orthorhombic Mn3B (space group Cmcm), double counting: fixed, bands: r2scan, kelvin: 600
functional: r2SCAN+DMFT at 600 K with a fixed double counting
relative DMFT spectral weight of the magnetic ions at the poorer gap edge (taken as 0 for no gap or a gap set by a wide band): 0.00 %

tetragonal Cu9Co8Se16 (space group I-42m), double counting: fixed, bands: pbesol, kelvin: 600
functional: PBEsol+DMFT at 600 K with a fixed double counting
relative DMFT spectral weight of the magnetic ions at the poorer gap edge (taken as 0 for no gap or a gap set by a wide band): 0.00 %

cubic Mo3Fe2C (space group P4_132), double counting: fixed, bands: r2scan, kelvin: 600
functional: r2SCAN+DMFT at 600 K with a fixed double counting
relative DMFT spectral weight of the magnetic ions at the poorer gap edge (taken as 0 for no gap or a gap set by a wide band): 0.00 %

tetragonal Ac2CoN2 (space group I4/mmm), j: 0.44, double counting: following, bands: r2scan, kelvin: 600
functional: r2SCAN+DMFT at 600 K with J = 0.44 eV
relative DMFT spectral weight of the magnetic ions at the poorer gap edge (taken as 0 for no gap or a gap set by a wide band): 0.00 %

trirutile Ta2VO6, double counting: fixed, bands: pbesol, kelvin: 600
functional: PBEsol+DMFT at 600 K with a fixed double counting
relative DMFT spectral weight of the magnetic ions at the poorer gap edge (taken as 0 for no gap or a gap set by a wide band): 5 %

AcFe5P3 (space group Cmcm), double counting: fixed, bands: r2scan, kelvin: 600
functional: r2SCAN+DMFT at 600 K with a fixed double counting
relative DMFT spectral weight of the magnetic ions at the poorer gap edge (taken as 0 for no gap or a gap set by a wide band): 0.00 %

cubic Ni3Pd4Ga (space group Im-3m), double counting: fixed, bands: r2scan, kelvin: 600
functional: r2SCAN+DMFT at 600 K with a fixed double counting
relative DMFT spectral weight of the magnetic ions at the poorer gap edge (taken as 0 for no gap or a gap set by a wide band): 0.00 %

Fe2CoCu (space group Fm-3m), double counting: fixed, bands: pbesol, kelvin: 600
functional: PBEsol+DMFT at 600 K with a fixed double counting
relative DMFT spectral weight of the magnetic ions at the poorer gap edge (taken as 0 for no gap or a gap set by a wide band): 0.00 %
mean persistent Fe moment (DMFT): 2.36 Bohr magnetons